At the transition-state theory on r2SCAN+rVV10 level, the reaction AlEt3 → AlEt2* + Et* (AlEt3 = triethylaluminium) at a full inhibitor layer of butanethiol (bound by BuSH → C4H9S* + ½ H2; 5.9 per nm²), less one molecule per cell, on bare Mo(110) (1.54 nm² cell, gas at 10 Pa) (remark: not checked against measurements; from a constrained structure, not a true saddle; the inhibitors move aside, over an unknown barrier; the top may be a constrained point on the way into the layer; with estimated vibrations) shows a log10 of the forward prefactor in s⁻¹ at 250 °C, with the adsorbed state as the initial state of 11.1 and a decadic logarithm of the rate coefficient in s⁻¹ for reaction out of the adsorbed state at 250 °C of -18.3.
According to harmonic transition-state theory on rev-vdW-DF2, Al(CH3)Cl2* → AlCl2* + CH3* on Rh(211) (remark: this method missed its lab check on barriers) has a lg(k$_{fwd}$/s⁻¹) at 200 °C of 12.2, a lg(k$_{fwd}$/s⁻¹) at 300 °C of 12.3, a lg(k$_{fwd}$/s⁻¹) at 400 °C of 12.3, a common logarithm of the rate constant of the back reaction in s⁻¹ per site, at 300 °C and unit coverages of 7.4 and a log₁₀ of the surface reaction probability per collision from the gas phase at 300 °C of 0.0.
At the r2SCAN+rVV10 level, the reaction CH3(g) + H* → CH4(g) (abstraction by a radical) at a surface N adatom on H-passivated GaN(0001) (2×2) surface with N adatoms (A = 1.05 nm² per surface cell) shows a transition-state interatomic distance of the C–H bond made in the reaction of 1.28 Å, a transition-state interatomic distance of the N–H bond broken in the reaction of 1.30 Å and a lower bound on the imaginary frequency of the transition state of 1363 cm^-1.
According to scalar-relativistic r2SCAN, a free pair of neutral oxygen and cadmium atoms (state: lowest found, energy reference: free atoms) (remark: not checked against measurements) has an energy relative to the separated atoms at R = 0.5 Å of 779.5 eV, an energy relative to the separated atoms at R = 0.6 Å of 427.8 eV, an energy relative to the separated atoms at R = 0.7 Å of 244.9 eV, an energy relative to the separated atoms at R = 0.8 Å of 146.0 eV, an energy relative to the separated atoms at R = 0.9 Å of 89.12 eV and an energy relative to the separated atoms at R = 1 Å of 54.71 eV.
At the HSE06+D3(BJ)//r2SCAN+rVV10 level, a lone manganese adatom on otherwise adsorbate-free β-Si$_3$N$_4$(0001) (remark: the same calculation in r2SCAN+rVV10 missed its lab check on metal adatoms; the surface is metastable, as it has a lower form) shows an energy change on adsorbing an isolated atom on the surface (negative if bound) of -4.155 eV.
According to r2SCAN+rVV10, an N dangling bond (backed by two Si) near the interface of Si3N4 on the polar faces of Al0.25Ga0.75N (5.5 Å into the amorphous Si3N4 from interface 1, the metal face, (0001), of Al0.25Ga0.75N against Si3N4, total charge 0, reaction: N• + H2 → N-H + H) (remark: one path at one site in one model; the released atom ends up bonded, not free; the start is hardly a minimum; not checked against measurements) has an E$_{IS}$ − E(DB⁰) − E(H$_2$, gas) of 0.99 eV.
According to binary-encounter-Bethe (BEB) theory on Hartree-Fock orbitals with an ωB97M-V threshold, gaseous BClI (name: chloroiodoboron) (remark: not checked against measurements) has a total EI cross section (70 eV) of 9.94 Å², a total EI cross section (100 eV) of 9.26 Å², a total EI cross section (200 eV) of 6.89 Å², a total EI cross section (500 eV) of 3.84 Å² and a total EI cross section (1000 eV) of 2.28 Å².
At the B2GP-PLYP-D3(BJ)//ωB97X-D3(BJ) level, the gas-phase dissociative electron attachment e⁻ + TaF5(NMe3) → TaF4(NMe3) + F⁻ (remark: not checked against measurements) shows a thermochemical threshold E$_{th}$(0 K) of 2.95 eV.
At the r2SCAN level, an In atom (bonded to 4 O and 1 H; to 5 O without the defect; 1.90 Å from the defect) at an O vacancy holding one H (charge +1; as H on metal; the missing O was bonded to 1 In, 1 Ga and 1 Zn; nearest metals Zn at 1.9 Å, In at 2.1 Å, Ga at 2.7 Å, Zn at 3.4 Å and Zn at 3.4 Å) in InGaZnO$_4$ in a low-density amorphous state at 5.53 g/cm³ (remark: not checked against measurements; a learned potential made the glass; includes a lasting rearrangement of the glass; without the cell's charged background, about 0.2 eV higher per unit of positive charge; with the core hole its sign may differ) shows an initial-state In 1s core-level binding energy shift relative to the In average in the defect-free film of 0.27 eV and a defect-induced initial-state shift in the In 1s binding energy of the same atom of 0.21 eV.
At the B2GP-PLYP-D3(BJ)//ωB97X-D3(BJ) level, the gas-phase ion-pair formation e⁻ + AlMe(OSiMe3) → Al(OSiMe3)⁺ + CH3⁻ + e⁻ (remark: not checked against measurements) shows a thermochemical threshold E$_{th}$(0 K) of 9.84 eV.
According to HSE06-D3(BJ)//r2SCAN+rVV10, the reaction Mo(NMe2)3* + H2 → MoH(NMe2)2* + HNMe2 on OH-terminated a-SiO$_2$ (4.1 groups/nm²) following O–H* + Mo[N(CH3)2]4(g) → O–Mo[N(CH3)2]3* + HN(CH3)2(g) (A = 1.45 nm² per cell) (remark: not checked against measurements; one patch of a glass that a learned potential made; the slab has a lower form) has a reaction energy to the adsorbed products, relative to the separated reactants of 0.21 eV.
According to HSE06, wurtzite GaN doped with Ca on 6.25% of cation sites and charge-compensated by vacancies on 2.08% of the N sites (fully relaxed Ga$_{45}$Ca$_3$N$_{47}$ supercell, one special quasi-random structure) (remark: not checked against measurements) has a unit-cell parameter a of 3.224 Å and a c-axis length of 5.213 Å.